- Au8In(1 0 0) slab [C2/m], 17.2 Å thick: HSE06 (remark: doubtful: it includes the strain energy of another functional's geometry) surface energy 0.90 J/m2
- IrCo3Ni2(11-20) slab [P3m1], 5.1 Å thick: r²SCAN (remark: doubtful: it includes the strain energy of another functional's geometry) surface energy 2.49 J/m2
- Ta5Mo4Pt(1 0 1) slab [P4/mmm], 12.6 Å thick: HISS (remark: doubtful: it includes the strain energy of another functional's geometry) surface energy 3.41 J/m2
- RbCrCl3(1 1 0) slab [C2/c], 12.0 Å thick: MACE-MPA-0 (machine-learned potential) (remark: not the ground state) surface energy 0.10 J/m2